{"compound": "clean Ta(110) surface", "system": "surface Ta atom (bonded to 10 Ta, and to C of the adsorbate; level with the adsorbate-free surface's top heavy atom; one of 3 alike) beside intact adsorbed aniline, surface coverage 0.81 nm⁻²", "method": "r2SCAN ΔSCF on r2SCAN+rVV10 geometries", "remark": "its lab check passed, but had no case like this", "binding energy of the Ta 4f7/2 photoemission line (zero at the Fermi level, calibrated using one measured line) [eV]": 22.01, "ΔBE(Ta 4f7/2) vs. the substrate peak [eV]": 0.44, "initial-state contribution to the substrate-referenced tantalum 4f7/2 binding-energy shift [eV]": 0.57, "ΔBE_final(Ta 4f7/2) vs. substrate peak [eV]": -0.13}